DFT results

Q: What does r²SCAN give for YPdB4 in I4/mmm?
A: The bulk modulus is 191 GPa.

Task: estimate the r²SCAN+rVV10 result for AgSn2SbSe4 in P2/m.
Answer: bulk modulus 62 GPa